[r²SCAN shifted to the HSE06 gap] triclinic Bi6ScNb3O18 (space group P1): long-wavelength refractive index = 2.30, ε_inf = 5.31, refractive index n (λ = 589 nm) = 2.38, long-wavelength refractive-index anisotropy = 0.058, birefringence value (Δn) at λ = 589 nm = 0.068, Abbe no. = 24
[r²SCAN shifted to the HSE06 gap] tetragonal LiHg2GaS4 (space group I-42m): long-wavelength refractive index = 2.45, ε_inf = 6.00, refractive index n (λ = 589 nm) = 2.75, long-wavelength refractive-index anisotropy = 0.019, birefringence value (Δn) at λ = 589 nm = 0.040, absorption threshold for vertical transitions at α = 1 μm⁻¹ = 2.01 eV
[r²SCAN+rVV10 shifted to the HSE06 gap] monoclinic C7H5NO3S (space group P21/c): long-wavelength refractive index = 1.78, ε_inf = 3.17, refractive index n (λ = 589 nm) = 1.83, long-wavelength refractive-index anisotropy = 0.288, birefringence value (Δn) at λ = 589 nm = 0.318, Abbe no. = 22
[r²SCAN shifted to the HSE06 gap] ZnRh2Se4 (space group Fd-3m): long-wavelength refractive index = 3.49, ε_inf = 12.2, refractive index n (λ = 589 nm) = 4.62, absorption threshold for vertical transitions at α = 1 μm⁻¹ = 1.62 eV, theoretical E_onset − Eg = 0.28 eV, absorption threshold for vertical transitions at α = 10 μm⁻¹ = 1.97 eV
[r²SCAN+U+rVV10 shifted to the HSE06 gap] monoclinic Tl2Fe2Br7 (space group Cm): long-wavelength refractive index = 1.96, ε_inf = 3.85, refractive index n (λ = 589 nm) = 2.08, long-wavelength refractive-index anisotropy = 0.021, birefringence value (Δn) at λ = 589 nm = 0.022, absorption threshold for vertical transitions at α = 1 μm⁻¹ = 2.53 eV
[r²SCAN shifted to the HSE06 gap] trigonal CsAsTeO6 (space group P312): long-wavelength refractive index = 1.73, ε_inf = 3.00, refractive index n (λ = 589 nm) = 1.75, long-wavelength refractive-index anisotropy = 0.056, birefringence value (Δn) at λ = 589 nm = 0.061, Abbe no. = 45
[r²SCAN shifted to the HSE06 gap] Li2Sr3Zn2P4 (space group P-3m1): long-wavelength refractive index = 2.79, ε_inf = 7.80, refractive index n (λ = 589 nm) = 3.17, long-wavelength refractive-index anisotropy = 0.037, birefringence value (Δn) at λ = 589 nm = 0.053, absorption threshold for vertical transitions at α = 1 μm⁻¹ = 2.25 eV
[r²SCAN shifted to the HSE06 gap+SOC] tetragonal Cs2PoBr2Cl4 (space group I4/mmm): long-wavelength refractive index = 2.04, ε_inf = 4.17, refractive index n (λ = 589 nm) = 2.21, long-wavelength refractive-index anisotropy = 0.152, birefringence value (Δn) at λ = 589 nm = 0.259, Abbe no. = 5.8
[r²SCAN shifted to the HSE06 gap] LaMg2MnN4 (space group Pmn21): long-wavelength refractive index = 2.55, ε_inf = 6.52, refractive index n (λ = 589 nm) = 2.94, long-wavelength refractive-index anisotropy = 0.060, birefringence value (Δn) at λ = 589 nm = 0.093, absorption threshold for vertical transitions at α = 1 μm⁻¹ = 2.14 eV
[r²SCAN+U shifted to the HSE06 gap] trigonal MgMnSnF6 (space group P312): long-wavelength refractive index = 1.61, ε_inf = 2.59, refractive index n (λ = 589 nm) = 1.64, long-wavelength refractive-index anisotropy = 0.003, birefringence value (Δn) at λ = 589 nm = 0.003, Abbe no. = 32
[r²SCAN shifted to the HSE06 gap] orthorhombic MgCdS2 (space group Pmn21): long-wavelength refractive index = 2.26, ε_inf = 5.09, refractive index n (λ = 589 nm) = 2.37, long-wavelength refractive-index anisotropy = 0.082, birefringence value (Δn) at λ = 589 nm = 0.100, Abbe no. = 14
[r²SCAN+rVV10 shifted to the HSE06 gap] triclinic AgCu2Cl6 (space group P-1): long-wavelength refractive index = 2.47, ε_inf = 6.10, long-wavelength refractive-index anisotropy = 0.602, birefringence value (Δn) at λ = 589 nm = 0.447, absorption threshold for vertical transitions at α = 1 μm⁻¹ = 1.85 eV, theoretical E_onset − Eg = 0.75 eV
[r²SCAN shifted to the HSE06 gap+SOC] trigonal WMoSe2S2 (space group P3m1): long-wavelength refractive index = 3.51, ε_inf = 12.3, refractive index n (λ = 589 nm) = 4.36, long-wavelength refractive-index anisotropy = 0.759, birefringence value (Δn) at λ = 589 nm = 1.503, absorption threshold for vertical transitions at α = 1 μm⁻¹ = 1.71 eV
[r²SCAN+U shifted to the HSE06 gap] Mn5Ti(PO4)6 (space group P1): long-wavelength refractive index = 1.94, ε_inf = 3.75, refractive index n (λ = 589 nm) = 2.40, long-wavelength refractive-index anisotropy = 0.067, birefringence value (Δn) at λ = 589 nm = 0.621, absorption threshold for vertical transitions at α = 1 μm⁻¹ = 2.06 eV
[r²SCAN+rVV10 shifted to the HSE06 gap] rhombohedral PuI2F (space group R3m): long-wavelength refractive index = 2.08, ε_inf = 4.32, refractive index n (λ = 589 nm) = 2.17, long-wavelength refractive-index anisotropy = 0.041, birefringence value (Δn) at λ = 589 nm = 0.039, absorption threshold for vertical transitions at α = 1 μm⁻¹ = 2.63 eV
[r²SCAN+rVV10 shifted to the HSE06 gap] tetragonal Rb2PtCl4F2 (space group I4/mmm): long-wavelength refractive index = 1.81, ε_inf = 3.26, refractive index n (λ = 589 nm) = 1.85, long-wavelength refractive-index anisotropy = 0.187, birefringence value (Δn) at λ = 589 nm = 0.224, Abbe no. = 22
[r²SCAN shifted to the HSE06 gap] monoclinic Ba2CuSi2O7 (space group C2/c): long-wavelength refractive index = 1.68, ε_inf = 2.84, refractive index n (λ = 589 nm) = 1.71, long-wavelength refractive-index anisotropy = 0.027, birefringence value (Δn) at λ = 589 nm = 0.036, Abbe no. = 45
[r²SCAN shifted to the HSE06 gap] tetragonal Sr2Ag2NiO2Se2 (space group I4/mmm): long-wavelength refractive index = 2.55, ε_inf = 6.51, refractive index n (λ = 589 nm) = 2.85, long-wavelength refractive-index anisotropy = 0.304, birefringence value (Δn) at λ = 589 nm = 0.781, absorption threshold for vertical transitions at α = 1 μm⁻¹ = 1.81 eV
[r²SCAN+U shifted to the HSE06 gap] orthorhombic ZnMnSiO4 (space group Cmcm): long-wavelength refractive index = 1.80, ε_inf = 3.24, refractive index n (λ = 589 nm) = 1.82, long-wavelength refractive-index anisotropy = 0.036, birefringence value (Δn) at λ = 589 nm = 0.037, Abbe no. = 46
[r²SCAN+U shifted to the HSE06 gap] orthorhombic Y3MnO6 (space group Cmc21): long-wavelength refractive index = 2.02, ε_inf = 4.06, refractive index n (λ = 589 nm) = 2.07, long-wavelength refractive-index anisotropy = 0.129, birefringence value (Δn) at λ = 589 nm = 0.139, Abbe no. = 19
[r²SCAN+rVV10 shifted to the HSE06 gap] triclinic C10H10O7 (space group P-1): long-wavelength refractive index = 1.71, ε_inf = 2.93, refractive index n (λ = 589 nm) = 1.75, long-wavelength refractive-index anisotropy = 0.371, birefringence value (Δn) at λ = 589 nm = 0.413, Abbe no. = 24
[r²SCAN shifted to the HSE06 gap] monoclinic Ca2BiScO6 (space group P21/c): long-wavelength refractive index = 2.03, ε_inf = 4.12, refractive index n (λ = 589 nm) = 2.09, long-wavelength refractive-index anisotropy = 0.015, birefringence value (Δn) at λ = 589 nm = 0.015, Abbe no. = 23
[r²SCAN shifted to the HSE06 gap] monoclinic ZnAl2Se2S2 (space group C2): long-wavelength refractive index = 2.28, ε_inf = 5.21, refractive index n (λ = 589 nm) = 2.38, long-wavelength refractive-index anisotropy = 0.022, birefringence value (Δn) at λ = 589 nm = 0.029, Abbe no. = 19
[r²SCAN+rVV10 shifted to the HSE06 gap] Na5OI2Br (space group Immm): long-wavelength refractive index = 1.76, ε_inf = 3.08, refractive index n (λ = 589 nm) = 1.80, long-wavelength refractive-index anisotropy = 0.014, birefringence value (Δn) at λ = 589 nm = 0.015, Abbe no. = 25
[r²SCAN+rVV10 shifted to the HSE06 gap] SrYAuTe3 (space group P21/m): long-wavelength refractive index = 2.97, ε_inf = 8.84, refractive index n (λ = 589 nm) = 3.44, long-wavelength refractive-index anisotropy = 0.096, birefringence value (Δn) at λ = 589 nm = 0.213, absorption threshold for vertical transitions at α = 1 μm⁻¹ = 1.10 eV
[r²SCAN shifted to the HSE06 gap] Cd5(BO3)3F (space group Cm): long-wavelength refractive index = 1.80, ε_inf = 3.24, refractive index n (λ = 589 nm) = 1.83, long-wavelength refractive-index anisotropy = 0.055, birefringence value (Δn) at λ = 589 nm = 0.061, Abbe no. = 41
[r²SCAN+rVV10 shifted to the HSE06 gap] triclinic PtSBr2 (space group P-1): long-wavelength refractive index = 2.60, ε_inf = 6.78, refractive index n (λ = 589 nm) = 2.93, long-wavelength refractive-index anisotropy = 0.586, birefringence value (Δn) at λ = 589 nm = 0.824, absorption threshold for vertical transitions at α = 1 μm⁻¹ = 2.42 eV
[r²SCAN+U shifted to the HSE06 gap] monoclinic SrAgNiF6 (space group P21/c): long-wavelength refractive index = 1.83, ε_inf = 3.34, refractive index n (λ = 589 nm) = 2.33, long-wavelength refractive-index anisotropy = 0.291, birefringence value (Δn) at λ = 589 nm = 0.809, absorption threshold for vertical transitions at α = 1 μm⁻¹ = 1.85 eV
[r²SCAN shifted to the HSE06 gap] La2YTaO7 (space group Cmcm): long-wavelength refractive index = 2.03, ε_inf = 4.11, refractive index n (λ = 589 nm) = 2.07, long-wavelength refractive-index anisotropy = 0.033, birefringence value (Δn) at λ = 589 nm = 0.037, Abbe no. = 37
[r²SCAN+rVV10 shifted to the HSE06 gap] tetragonal NaAcSe2 (space group I41/amd): long-wavelength refractive index = 2.28, ε_inf = 5.19, refractive index n (λ = 589 nm) = 2.41, long-wavelength refractive-index anisotropy = 0.009, birefringence value (Δn) at λ = 589 nm = 0.013, Abbe no. = 12
[r²SCAN+rVV10 shifted to the HSE06 gap] C15H14O6 (space group P21): long-wavelength refractive index = 1.68, ε_inf = 2.81, refractive index n (λ = 589 nm) = 1.70, long-wavelength refractive-index anisotropy = 0.146, birefringence value (Δn) at λ = 589 nm = 0.163, Abbe no. = 36
[r²SCAN+rVV10 shifted to the HSE06 gap] tetragonal Cs2InSn2Br7 (space group I4/mmm): long-wavelength refractive index = 2.28, ε_inf = 5.22, refractive index n (λ = 589 nm) = 2.55, long-wavelength refractive-index anisotropy = 0.221, birefringence value (Δn) at λ = 589 nm = 0.301, absorption threshold for vertical transitions at α = 1 μm⁻¹ = 1.43 eV